DFT results

W at the Σ3 (112)[1-10] symmetric tilt grain boundary in fcc Ir (substituting on the most open Ir site, one solute atom per 0.72 nm²) was studied in DFT (r2SCAN) (remark: this method missed its lab check), where its solute segregation energy, referenced to a substitutional site in bulk Ir (negative values favour segregation) equals 0.39 eV.
the gas-phase dissociative ionization e⁻ + SiEt2Cl → SiEtCl⁺ + C2H5 + 2 e⁻ was studied in ωB97M-V//ωB97X-D3(BJ) (remark: not checked against measurements), where its thermochemical threshold at 0 K equals 10.48 eV.
Pca2₁ ZrO2 with 6.25% La on cation sites, compensated by vacancies on 1.56% of O sites ((001) growth plane, +3% biaxial strain, disorder represented by a single quasi-random Zr30La2O63 supercell) was studied in r2SCAN+rVV10, where its effective number of nearest neighbors of La equals 6.6, its mean bond length around La equals 2.420 Å, its effective number of nearest neighbors of Zr equals 6.2, its mean bond length around Zr equals 2.149 Å, its effective number of nearest neighbors of O equals 3.1 and its mean bond length around O equals 2.157 Å.
the gas-phase reaction GaH2(iPr) → GaH3 + propene was studied in ωB97M-V//PBE0-D3(BJ) (remark: not checked against measurements), where its reaction enthalpy at 298 K equals 91.6 kJ mol⁻¹, its ΔG (298 K, 1 bar) equals 50 kJ mol⁻¹, its ΔG (500 K, 1 bar) equals 21 kJ mol⁻¹ and its ΔG (700 K, 1 bar) equals -7 kJ mol⁻¹.